DFT results

Formula & Symmetry & Case & Theory & Remark & Log10 of the solubility in Ar atoms per host atom (100 °C) & Log10 of the solubility in Ar atoms per host atom (400 °C) & Log10 of the solubility in Ar atoms per host atom (800 °C) \\
\hline
Ti$_{5}$Si$_{3}$ & P6$_{3}$/mcm & Ar interstitial, in equilibrium with argon at 1 bar, assuming no compound precipitates & r²SCAN+rVV10 on rescaled r²SCAN geometries & not checked against measurements & -70.8 & -42.6 & -29.5 \\
Ta$_{2}$N & P-31m & Ar interstitial, in equilibrium with argon at 1 bar, assuming no compound precipitates & r²SCAN+rVV10 on rescaled r²SCAN geometries & not checked against measurements; the lowest interstitial has a host atom off its site, which may take a high barrier to reach; in the undisturbed crystal it would dissolve less, bind to vacancies more strongly and perhaps move faster & -164.9 & -94.6 & -61.9 \\